r²SCAN predicts that CuPt-type In0.5Al0.5P has a V/N of 23 Å³/atom.